First-principles data

GGA-PBEsol predicts that Ta4HfNb3C4 (P1, triclinic) has a near-Fermi-level density of states (DOS, window half-width ≈ 0.4 eV) of 0.482 states/eV per atom, a Hill shear modulus of 84.93 GPa, an E_VRH of 227.8 GPa, a maximum phonon frequency at Γ (simulation cell) of 670.2 cm^-1, an energy of mixing ΔE_mix (reference states: TaNbC and TaHfC, both in space group C2/m) of 0.759 meV per atom and a νH of 0.341.
SevenNet-0 (machine-learned potential) predicts that VZr2 (P6/mmm, hexagonal) has a Hill shear modulus of 21.62 GPa, an E_VRH of 60.66 GPa, a C11 of 146.2 GPa, a C12 of 102.0 GPa, a C13 of 50.38 GPa and a C33 of 241.3 GPa.